Computed values

At the DD-PBE0 on HSE06 geometries level, the Al-N pair (AlHf–NO) in polar orthorhombic hafnium oxide (Pca21) (charge +1, spin 1/2, on the O site with 3 Hf at a mean 2.10 Å, about C1 symmetry, nucleus: Hf with 7 O at 2.05 to 2.27 Å, 3.06 Å from the atom with the most spin) (remark: the electron may be partly the host's own) shows a spin density integrated over the atom's Voronoi cell of 0.009 electrons.